First-principles data

- TiTaCoAl5 [P4/mmm]: PET-OMat-S (machine-learned potential) (remark: not the ground state) VRH shear modulus G 58.61 GPa, Young's modulus (Voigt–Reuss–Hill average) 150.2 GPa, C11 154.6 GPa, C12 113.6 GPa, C13 76.00 GPa, C33 190.7 GPa
- CsMgBeCl5 [P1]: PBEsol static relative permittivity 6.0
- Li2ScYSe4 [P2/m]: r²SCAN+D3(BJ) calculated VBM–CBM gap 1.70 eV
- RbPtO6Cl [P312], [0001] axis strained uniaxially by -0.5%: r²SCAN0+SOC calculated VBM–CBM gap 4.38 eV
- K4GaI5 [I4]: PBEsol volume per atom 41.2 Å³/atom
- Cd3MgS3Se [P3m1]: LDA volume per atom 24.1 Å³/atom
- NaBaSb [P4/nmm]: PBEsol Debye temperature from elastic wave velocities 196.9 K
- CsAlS2 [C2/c]: PBE0 calculated VBM–CBM gap 5.23 eV
- Hf4PbSiAs6 [I-42m]: PET-OMat-S (machine-learned potential) C44 32.04 GPa, Poisson's ratio (Voigt–Reuss–Hill average) 0.301, aggregate compressional wave velocity VP 4.192 km/s, vt (polycrystal) 2.238 km/s, Debye temperature from elastic wave velocities 275.1 K
- In2CoNiSb2 [R3m], +1% biaxial strain in the (10-10) plane: HSE06 volume per atom 19.6 Å³/atom
- KBaYWO6 [F-43m]: HSE06 volume per atom 14.4 Å³/atom
- Ta2NbHfN4 [Pmm2]: PBEsol+DMFT calculated VBM–CBM gap 0.00 eV
- TiOs2Si [Fm-3m]: r²SCAN formation enthalpy -0.71 eV atom⁻¹
- KRhSe2 [R-3m]: PBEsol calculated VBM–CBM gap 0.69 eV
- VSe4 [P4/mcc]: SCAN (remark: doubtful: it includes the strain energy of another functional's geometry) formation enthalpy -0.40 eV atom⁻¹
- CaIrAs [P-6m2]: SevenNet-l3i5 (machine-learned potential) (remark: without LO-TO splitting) top zone-centre optical mode 233 cm⁻¹